First-principles data

DFT-r2SCAN run on Ho/InAs(110) stack finished: interface energy = -3.38 J/m²
DFT-r2SCAN run on Lu on Si(111) finished: interface energy = -1.78 J/m²
DFT-r2SCAN run on Pd on Ga2AsSb(001) finished: interface energy = -2.20 J/m²
DFT-r2SCAN run on Zr5Ge3/SiGe(001) stack finished: interface energy = 0.747 J/m²